Simulation summary

crystal; symmetry; functional; smallest vertical quasi-particle gap at the G₀W₀ level with an r²SCAN reference [eV]; direct QP gap minus fundamental QP gap (G_0W_0 from r2SCAN) [eV]
orthorhombic CsBa2LaO4; Cmmm, No. 65; G0W0 from r2SCAN; 3.96; 0.00